DFT results

amorphous SiO2 surface at a coverage of 4.1 OH per nm², N atom (in C16H41HfN4; bonded to 2 C and Hf; N-C 1.46 Å, N-Hf 2.01 Å) of reacted Hf(NEt2)4 (turned into C16H41HfN4 (with H from the slab, on O)), coverage 0.34 per nm² by r2SCAN+rVV10 (remark: one small patch, and a learned potential made the glass; the surface is metastable, as it has a lower form; other products may be lower) → height above the adsorbate-free surface's top heavy atom 2.2 Å
(-111)-oriented monoclinic HfO2 after surface hydroxylation (2.3 × 10¹⁴ terminal and 2.3 × 10¹⁴ bridging OH groups/cm²), Hf atom (in C9H17HfN2O3; bonded to 2 N and 5 C, and to 2 O of the surface) of the adsorbed product of the step O-Hf(C5H5)(NMe2)2* + O3 → O-Hf(C5H5)(NMe2)(NMeCH2-OOOH)* (earlier: HfCp(NMe2)3 binds at O-H and loses NMe2 as HNMe2), coverage 0.76 per nm² by r2SCAN+rVV10 (remark: the product may have lower forms) → height above the adsorbate-free surface's top heavy atom 1.0 Å